Calculated properties

We ran r2SCAN on Ti8CuBi2 [C2/m] and found that its magnetic moment is 0.0 μ_B/atom.